DFT results

| Formula | System | Theory | Remark | Thermodynamically stable charge state for all Fermi levels in the gap of amorphous In₃GaZn₂O₈ [e] |
|---|---|---|---|---|
| Sn on In's site near the interface of amorphous HfO2 on amorphous In3GaZn2O8 | 6.3 Å into the amorphous In3GaZn2O8 from interface 2, at a site bonded to 5 O | HISS | one site in one model; shallow levels aren't counted | 1 |